Simulation summary

Ge-O bond-breaking step in wet etching of GeO2 (modeled by the Ge(OH)2F-OGe(OH)3 cluster) by liquid water, 3 additional explicit water molecules, pure water, associative mechanism
functional: ωB97M-V/SMD//B3LYP-D4
remark: this method missed its lab check
Gibbs free energy of association of the separated reactants into the reactant complex at 25 °C: 4.0 kJ mol⁻¹
relative Gibbs energy of TS1 (Ge-O formation, 25 °C, separated reactants taken as zero): 14.4 kJ mol⁻¹
relative Gibbs energy of intermediate 1 (adduct, 25 °C, separated reactants = 0): 1.7 kJ mol⁻¹
Gibbs free energy of the second intermediate (adduct) relative to the separated reactants at 25 °C: 6.7 kJ mol⁻¹
TS3 free energy referenced to the free reactants (H transfer, 25 °C): 9.2 kJ mol⁻¹
relative Gibbs energy of intermediate 3 (adduct, 25 °C, separated reactants = 0): 9.1 kJ mol⁻¹

aqueous cleavage of the Si-Si bond of SiH3-SiH3 (a cluster model of silicon) by two HF, microsolvated by 3 additional H2O, c(preassociated etchant) = 1 mol/L, direct path without an adduct
functional: ωB97M-V/C-PCM//B3LYP-D4
remark: this method missed its lab check
Gibbs free energy of association of the separated reactants into the reactant complex at 25 °C: 33.8 kJ mol⁻¹
free-energy barrier from the separated reactants for Si–F bond formation and Si–Si bond cleavage with 5 hydrogen transfers at 25 °C: 129.9 kJ mol⁻¹
ΔG(separated reactants → product complex) at 25 °C: -58.4 kJ mol⁻¹

B-O bond breaking by aqueous H3PO4 etchant in a BF2-OSi(OH)3 cluster model of BSG (borosilicate glass), 1 M etchant, 3 more waters treated explicitly, associative channel
functional: r2SCAN-D4/SMD//B3LYP-D4
remark: this method missed its lab check
Gibbs free energy of association of the separated reactants into the reactant complex at 25 °C: 0.8 kJ mol⁻¹
relative Gibbs energy of intermediate 1 (adduct, 25 °C, separated reactants = 0): -40.4 kJ mol⁻¹
Gibbs free energy of the second intermediate (adduct) relative to the separated reactants at 25 °C: -22.8 kJ mol⁻¹
ΔG(separated reactants → product complex) at 25 °C: -31.9 kJ mol⁻¹

wet-etch step in which aqueous HF2⁻ and NH4⁺ together break the Si-O bond of the SiO2 model Si(OH)2F-OSi(OH)3, 3 additional explicit water molecules, 1 M preassociated etchant, associative pathway
functional: LC-ωPBE-D3(BJ)/SMD//B3LYP-D4
remark: this method missed its lab check
Gibbs free energy of association of the separated reactants into the reactant complex at 25 °C: 9.5 kJ mol⁻¹
relative Gibbs energy of TS1 (Si-F formation, 25 °C, separated reactants taken as zero): 27.4 kJ mol⁻¹
relative Gibbs energy of intermediate 1 (adduct, 25 °C, separated reactants = 0): 13.6 kJ mol⁻¹
Gibbs free energy of the second intermediate (adduct) relative to the separated reactants at 25 °C: 43.7 kJ mol⁻¹
ΔG(separated reactants → Si-O cleavage TS3) at 25 °C: 50.1 kJ mol⁻¹
ΔG(separated reactants → product complex) at 25 °C: -1.2 kJ mol⁻¹

aqueous cleavage of the Si-N bond of Si(OH)2-NH in the ring Si(OH)2NH(SiH2NH)2 (a cluster model of silicon nitride) by water, direct pathway with no adduct intermediate, in pure water, 3 extra water molecules treated explicitly
functional: PBE0-D3(BJ)/SMD//B3LYP-D4
remark: this method missed its lab check
Gibbs free energy of association of the separated reactants into the reactant complex at 25 °C: 6.9 kJ mol⁻¹
free energy of activation for Si–O bond formation with Si–N bond cleavage and 3 hydrogen transfers at 25 °C, measured from the isolated reactants: 93.2 kJ mol⁻¹
ΔG(separated reactants → product complex) at 25 °C: -26.7 kJ mol⁻¹

the aqueous cleavage of the Ge-Si bond of Ge(SiH3)(OH)2-SiH3 (a cluster model of SiGe) by NH2O⁻, 3 further explicit waters, etchant at 1 mol/L, associative path
functional: r2SCAN-D4/SMD//B3LYP-D4
remark: this method missed its lab check
Gibbs free energy of association of the separated reactants into the reactant complex at 25 °C: -11.8 kJ mol⁻¹
G(TS1) − G(separated reactants) for Ge–O bond formation with H transfer at 25 °C: 3.3 kJ mol⁻¹
relative Gibbs energy of intermediate 1 (adduct, 25 °C, separated reactants = 0): 1.0 kJ mol⁻¹
ΔG(isolated reactants → transition state 2) for cleavage of the Ge–Si bond at 25 °C: 77.3 kJ mol⁻¹
ΔG(separated reactants → Int2) at 25 °C, with the bond cleaved and a new substituent on the central atom: 66.6 kJ mol⁻¹
TS3 free energy referenced to the free reactants (H transfer, 25 °C): 59.6 kJ mol⁻¹

aqueous Si–N cleavage of the Si(NH2)3-NHSiH3 cluster model of SiN_x with water as the reactant and NH3 as the promoter, 1 M etchant, 3 more waters treated explicitly, associative channel
functional: PBE0-D3(BJ)/SMD//B3LYP-D4
remark: this method missed its lab check
Gibbs free energy of association of the separated reactants into the reactant complex at 25 °C: 10.4 kJ mol⁻¹
Gibbs free energy of the intermediate (adduct) relative to the separated reactants at 25 °C: 57.1 kJ mol⁻¹
free-energy change from the separated reactants to the second transition state (Si–N bond scission accompanied by hydrogen transfer) at 25 °C: 55.2 kJ mol⁻¹
ΔG(separated reactants → product complex) at 25 °C: -32.0 kJ mol⁻¹

Si–Si bond cleavage by HF in water at the (100)-like SiH2-Si edge site of the H-terminated Si10 cage cluster, extra explicit H2O: 3, etchant: 1 mol/L, pathway: direct, no adduct
functional: r2SCAN-D4/SMD//B3LYP-D4
remark: this method missed its lab check
Gibbs free energy of association of the separated reactants into the reactant complex at 25 °C: 27.2 kJ mol⁻¹
free-energy barrier from the separated reactants for Si–F bond formation and Si–Si bond cleavage with 3 hydrogen transfers at 25 °C: 106.6 kJ mol⁻¹
ΔG(separated reactants → product complex) at 25 °C: -11.7 kJ mol⁻¹

aqueous cleavage of the Ge-Si bond of GeH-Si at a corner of a ten-atom cage cut from silicon and capped with H, as on a (111) face, with Si elsewhere (a cluster model of SiGe) by F⁻, extra explicit H2O: 3, etchant: 1 mol/L, pathway: direct, no adduct
functional: ωB97M-V/C-PCM//B3LYP-D4
remark: this method missed its lab check
Gibbs free energy of association of the separated reactants into the reactant complex at 25 °C: 43.6 kJ mol⁻¹
Gibbs energy of the first transition state relative to the separated reactants (Ge-F forms, Ge-O forms and Ge-Si breaks, 25 °C): 166.3 kJ/mol
ΔG(separated reactants → intermediate) at 25 °C, with the bond cleaved and a new substituent on the central atom: 154.4 kJ mol⁻¹
TS2 free energy referenced to the free reactants (H-transfer step, T = 25 °C): 166.8 kJ mol⁻¹
ΔG(separated reactants → product complex) at 25 °C: 69.8 kJ mol⁻¹

HBr-mediated Ge–O bond scission in the GeO2 model cluster Ge(OH)3-OGe(OH)3 in water, 3 additional explicit water molecules, 1 M preassociated etchant, associative pathway
functional: LC-ωPBE-D3(BJ)/SMD//B3LYP-D4
remark: this method missed its lab check
Gibbs free energy of association of the separated reactants into the reactant complex at 25 °C: 0.6 kJ mol⁻¹
relative Gibbs energy of TS1 (Ge-Br formation, 25 °C, separated reactants taken as zero): 36.4 kJ mol⁻¹
relative Gibbs energy of intermediate 1 (adduct, 25 °C, separated reactants = 0): 27.1 kJ mol⁻¹
Gibbs free energy of the second intermediate (adduct) relative to the separated reactants at 25 °C: 27.2 kJ mol⁻¹
ΔG(separated reactants → Ge-O cleavage TS3) at 25 °C: 43.9 kJ mol⁻¹
ΔG(separated reactants → product complex) at 25 °C: 23.7 kJ mol⁻¹

HF-mediated Si–O bond scission in the SiO2 model cluster SiF3-OSiH3 in water, 1 M etchant, 3 more waters treated explicitly, associative channel
functional: LC-ωPBE-D3(BJ)/SMD//B3LYP-D4
remark: this method missed its lab check
Gibbs free energy of association of the separated reactants into the reactant complex at 25 °C: 26.5 kJ mol⁻¹
first transition-state Gibbs energy referenced to infinitely separated reactants (silicon–fluorine bond formation and 2 hydrogen transfers, 25 °C): 37.8 kJ mol⁻¹
relative Gibbs energy of intermediate 1 (adduct, 25 °C, separated reactants = 0): 0.5 kJ mol⁻¹
free energy of the Si–O bond-forming/H-transfer transition state TS2 at 25 °C relative to the reactants at infinite separation: 23.2 kJ mol⁻¹
Gibbs free energy of the second intermediate (adduct) relative to the separated reactants at 25 °C: 11.8 kJ mol⁻¹
relative Gibbs energy of intermediate 3 (adduct, 25 °C, separated reactants = 0): 0.6 kJ mol⁻¹

H3PO4-induced Si–O bond rupture in the HSQ model compound SiH(OSiH3)2–OSiH3 in aqueous media, 1 M etchant, 3 more waters treated explicitly, associative channel
functional: ωB97M-V/SMD//B3LYP-D4
remark: this method missed its lab check
Gibbs free energy of association of the separated reactants into the reactant complex at 25 °C: 33.2 kJ mol⁻¹
relative Gibbs energy of TS1 (Si-O formation, 25 °C, separated reactants taken as zero): 76.9 kJ mol⁻¹
Gibbs free energy of the intermediate (adduct) relative to the separated reactants at 25 °C: 72.2 kJ mol⁻¹
ΔG(separated reactants → product complex) at 25 °C: 28.3 kJ mol⁻¹

aqueous cleavage of the Si-O bond of Si(OSiH3)2(CH3)-OSiH3 (a cluster model of a low-k organosilicate) by HO2⁻ (keeping its O-O bond), 1 M etchant, 3 more waters treated explicitly, associative channel
functional: ωB97M-V/SMD//B3LYP-D4
remark: this method missed its lab check
Gibbs free energy of association of the separated reactants into the reactant complex at 25 °C: 27.0 kJ mol⁻¹
relative Gibbs energy of TS1 (Si-O formation, 25 °C, separated reactants taken as zero): 44.5 kJ mol⁻¹
Gibbs free energy of the intermediate (adduct) relative to the separated reactants at 25 °C: 18.7 kJ mol⁻¹
ΔG(isolated reactants → transition state 2) for cleavage of the Si–O bond at 25 °C: 57.6 kJ mol⁻¹
ΔG(separated reactants → product complex) at 25 °C: 19.4 kJ mol⁻¹

H3PO4 attack with Si–N bond breaking at the Si(NH2)2-NH site of a Si(NH2)2NH(SiH2NH) ring cluster representing silicon nitride in aqueous medium, 1 M etchant, 3 more waters treated explicitly, associative channel
functional: ωB97M-V/SMD//B3LYP-D4
remark: this method missed its lab check
Gibbs free energy of association of the separated reactants into the reactant complex at 25 °C: -1.0 kJ mol⁻¹
relative Gibbs energy of TS1 (Si-O formation, 25 °C, separated reactants taken as zero): 10.3 kJ mol⁻¹
relative Gibbs energy of intermediate 1 (adduct, 25 °C, separated reactants = 0): -32.1 kJ mol⁻¹
Gibbs free energy of the second intermediate (adduct) relative to the separated reactants at 25 °C: -89.2 kJ mol⁻¹
ΔG(separated reactants → Si-N cleavage TS3) at 25 °C: -88.5 kJ mol⁻¹
ΔG(separated reactants → product complex) at 25 °C: -162.3 kJ mol⁻¹

OH⁻ attack on GeH(SiH3)2–H (molecular model of SiGe) in water with rupture of the Ge–H bond, extra explicit H2O: 3, etchant: 1 mol/L, pathway: direct, no adduct
functional: DLPNO-CCSD(T)/CBS//B3LYP-D4 plus ωB97M-V/SMD solvation
remark: this method missed its lab check
Gibbs free energy of association of the separated reactants into the reactant complex at 25 °C: 35.8 kJ mol⁻¹
Gibbs free energy of activation for Ge–O bond formation, Ge–H bond cleavage and H transfer at 25 °C relative to the separated reactants: 139.5 kJ mol⁻¹
ΔG(separated reactants → product complex) at 25 °C: 23.8 kJ mol⁻¹

aqueous oxidation of the Si-As bond of Si(OH)3-AsH2 (a cluster model of arsenic-doped silicon) by H2O2, 3 more waters included explicitly, 1 mol dm⁻³ etchant, oxidation proceeds stepwise
functional: ωB97M-V/C-PCM//B3LYP-D4
remark: this method missed its lab check
Gibbs free energy of association of the separated reactants into the reactant complex at 25 °C: 19.4 kJ mol⁻¹
relative Gibbs energy of intermediate 1 (adduct, 25 °C, separated reactants = 0): 77.9 kJ mol⁻¹
Gibbs free energy of the second intermediate (adduct) relative to the separated reactants at 25 °C: 58.8 kJ mol⁻¹
Gibbs energy of the third transition state relative to the separated reactants (As-O forms, Si-As breaks, O-O breaks and H transfer, 25 °C): 91.6 kJ/mol
ΔG(separated reactants → product complex) at 25 °C: -379.3 kJ mol⁻¹